Within r2SCAN meta-GGA, Ca7Mn16BeAs16 (space group #6) is found to have a density of 4.60 g/cm³, an energy above competing phases of 34 meV/atom and a cohesive energy of 3.72 eV/atom.
Measurements on Ag2S (P21/c) find a density of 7.3 g/cm³ (293 to 298 K) and a cohesive energy of 3.03 eV per atom (heats of formation). Ag2S (space group #214) was studied in r2SCAN+rVV10, where its density equals 7.27 g/cm³, its energy above competing phases equals 11 meV/atom and its cohesive energy equals 3.23 eV/atom.
Within r2SCAN+rVV10, ordered Sn0.5Ge0.5Se (space group #160) is found to have a density of 5.79 g/cm³, an energy above competing phases of 64 meV/atom and a cohesive energy of 3.53 eV/atom.
When Cu2ZnSnS4 (I-4) is measured, the density is 4.404 g/cm³ (single crystal). Within r2SCAN meta-GGA, Cu2ZnSnS4 (space group I-4) is found to have a density of 4.60 g/cm³, an energy above competing phases of 2 meV/atom and a cohesive energy of 3.62 eV/atom.